Calculated properties

Crystal & Symmetry & Case & Method & Remark & Result \\
\hline
Cu & Fm-3m & adsorbed atomic Si on the (111) surface, unreconstructed, with the A step (close-packed, with a square microfacet), on the vicinal (557) surface with terraces 12.4 Å wide, one Si per 7.6 Å of step, with Si in the terrace's middle, in an hcp hollow, bonded to 3 Cu of the terrace & r2SCAN+rVV10 on rescaled PBEsol geometries & not checked against measurements & energy relative to the most stable terrace site 0.03 eV \\
amorphous indium-gallium oxide (3:1 In:Ga) & - & In atom (bonded to 5 O at 2.04 to 2.30 Å), defect-free, quenched sample 8 & DFT-r2SCAN & such values missed their lab check, which had only other elements; a learned potential made the glass & QCC C_Q for In-115 -318 MHz; quadrupole asymmetry parameter η 0.24 \\
tantalum(IV) carbide & Fm-3m & unsupported (111) film with a thickness of 0.64 nm, made, 5 atomic layers, both faces Ta-terminated, 300 K, current along [1-21] & PBEsol + non-self-consistent spin-orbit coupling on rescaled r2SCAN geometries & not checked against measurements & width-normalized ballistic conductance at ΔE$_{F}$ = -0.2 eV 9.07 G₀/nm; width-normalized ballistic conductance at ΔE$_{F}$ = -0.1 eV 9.56 G₀/nm; width-normalized ballistic conductance at ΔE$_{F}$ = +0.1 eV 6.36 G₀/nm; width-normalized ballistic conductance at ΔE$_{F}$ = +0.2 eV 5.96 G₀/nm \\
one adsorbed Ti atom on a (111)-oriented Ag substrate compressed by 3% along both in-plane directions & - & - & r2SCAN+rVV10 & - & adatom–Ag bond length (shortest) at the lowest-barrier diffusion transition state 2.68 angstrom; adatom height at the transition state of the easiest hop, relative to the clean surface's outermost atom 2.12 angstrom; Bader charge at the saddle point of the lowest-barrier hop 0.83 e; absolute Hirshfeld spin moment of the adatom at the saddle point of the easiest hop 2.43 μ_B \\
GaAs(110) surface terminated by one OH per top-layer Ga and one H per top-layer As & - & reaction O-H* + TiCl4 → O-TiCl3* + HCl (first ligand exchange), 1.35 nm² cell & rev-vdW-DF2//r2SCAN+rVV10 & r2SCAN+rVV10 missed its lab check on barriers; a lower path may exist & activation barrier from the adsorbed state 0.56 eV; transition state energy with respect to the isolated reactants -0.40 eV; ΔE‡_rev (adsorbed products) 0.48 eV; overall activation energy, largest rise from any state to a later one, with desorption included 0.56 eV \\
thermal ALD of MoSi2 on Mo/Si-terminated tetragonal MoSi2(110) from MoBr4, then Si3H8 & - & doses: 10 Pa for 2 s then 100 Pa for 10 s, with 5 s purges & a mean-field microkinetic model on RPBE//rev-vdW-DF2 (worse than guessing on published processes) & this model missed its lab check; growth from the precursor alone may be false; no growth of MoSi2; that may be false, as this functional puts deposition too far uphill & net Mo atom uptake per ALD cycle at 100 °C 0.00 atoms/nm²; net Si atom uptake per ALD cycle at 100 °C 0.00 atoms/nm² \\
an intermediate of the gas-phase reaction HfCl4 + Si(OH)3(Si(OH)3) → Hf(Si(OH)3)Cl3 + SiCl(OH)3 & - & singlet, whose only reacting bonds are the old Si-Si and the new Si-Cl, off the path; second reactant: a molecular model of an oxygen vacancy, which is an Si-Si bond; surface modeled: silica & ωB97X-D3(BJ) & - & Hf-Cl bond length (bond that breaks during the reaction) 4.85 angstrom; Mayer bond order of the Hf–Cl bond broken in the reaction 0.00; scissile Si–Si bond distance 2.30 angstrom; Mayer bond order of the Si-Si bond cleaved in the reaction 0.91; separation of the hafnium and silicon atoms between which the reaction forms a bond 3.51 angstrom; Hf–Si Mayer BO (bond made in the reaction) 0.00 \\
O at the Cu(111)/β-Si$_{3}$N$_{4}$(0001) coincidence interface & - & one solute atom per 0.50 nm², matched at 9:1 surface cells, rotated by 0°, Si3N4 strained by -0.3% and -0.3% & DFT-r2SCAN & this method missed its lab check; an idealized interface, with no sites tried inside the Si3N4; the fracture surfaces are metastable; the conductor would break within itself first; includes a transfer of charge that parted faces wouldn't have & Rice-Wang embrittlement energy per solute atom, signed negative for embrittlers and positive for cohesion enhancers, solute ending up on the Si$_{3}$N$_{4}$ fracture surface 1.72 eV; ΔW$_{sep}$ (solute on the Si$_{3}$N$_{4}$ fracture surface) 0.55 J/m2 \\
α-aluminium oxide & R-3c & complex of N replacing O and Y replacing Al, in its lowest form at each charge & DD-r2SCAN & the pair may not be bound; not checked against measurements & relaxation volume of the defect with charge -1, electron chemical potential at the VBM 16.4 Å^3; relaxation volume for q = -1, E$_{F}$ at the CBM 8.4 Å^3; slope of defect formation energy vs. (001) biaxial tensile strain, charge state -1, Fermi level at VBM -644 meV/%; strain derivative of the defect formation energy for uniaxial stress along [100] (tensile strain positive), charge state -1, E$_{F}$ at the VBM, minimum over defect orientations -234 meV/%; max ∂E$_{form}$/∂ε for [100] uniaxial stress, tension positive, maximum taken over orientations, charge state q = -1, ε$_{F}$ = VBM -217 meV/% \\
wurtzite AlN & P63mc & Al on N's site, net spin 1 μB at charge -1 and 0 μB at charge -2 & HISS & - & mass-weighted structural difference ΔQ = (Σ m$_{i}$ ΔR_i²)^½ between charge states -1 and -2 1.47 amu^½ Å; largest atom displacement on changing charge state, -1/-2 0.14 angstrom \\
gas-phase ligand-exchange reaction PtH(CH$_{3}$)(CO)$_{2}$ + BH$_{3}$ → PtH$_{2}$(CO)$_{2}$ + BH$_{2}$CH$_{3}$ & - & - & ωB97X-D3(BJ) & - & reacting Pt-C bond length in reactant 1 2.09 angstrom; Pt-C Mayer BO (reacting bond, reactant 1) 0.86; q$_{Hirshfeld}$(Pt) in the first reactant 0.19 e; separation between the B and H atoms of the second reactant's reacting bond 1.20 angstrom; Mayer bond order (MBO) of the reactive B–H bond in the second reactant 0.98; Hirshfeld charge of the boron atom in the second reactant 0.18 e \\
bixbyite indium sesquioxide & Ia-3 & C interstitial, charge +4, no free-carrier scattering, 1e20 defects/cm³ & PBEsol (partly with r2SCAN force constants) + T-matrix and Boltzmann transport & the same calculation in r2SCAN missed its lab check on dopants that give free carriers; the defect's scattering is probably a little low & average phonon-defect scattering rate at 0.5 THz 0.42 ns⁻¹; average phonon-defect scattering rate at 1 THz 8.1 ns⁻¹; average phonon-defect scattering rate at 1.5 THz 59 ns⁻¹; average phonon-defect scattering rate at 2 THz 170 ns⁻¹; average phonon-defect scattering rate at 3 THz 160 ns⁻¹; average phonon-defect scattering rate at 4 THz 150 ns⁻¹ \\